Q: What does r2SCAN+rVV10 give for a W atom (in F5W; bonded to 5 F, and to O of the surface) of the adsorbed product of the step O-H* + WF6 → O-WF5* + HF on (OH + H)/Ge(100)-(2×1) (one pair per dimer, all OH on one side of the row) (areal coverage of 0.78 per square nanometer) (remark: the product may have lower forms)?
A: The shortest W–F bond length is 1.84 Å, the maximum bond distance r<sub>max</sub>(W–F) is 1.89 Å, the adsorbate–surface W–O bond length is 1.80 Å and the z − z(top heavy atom of the adsorbate-free surface) is 1.0 Å.